Simulation summary

compound; symmetry; functional; remark; result
Ti2CrFe2Ga; C2/m; r2SCAN; the magnetic order is undecided; "maximum local magnetic moment 2.11 μ_B; magnetization 0.18 T; absolute spin polarisation at the Fermi level 23 %"
Ti3W5Ru2; #123; derived from r2SCAN and from the RPA on formation and cohesion (on r2SCAN's orbitals); -; absolute difference between the RPA and DFT formation energies 0.05 eV per atom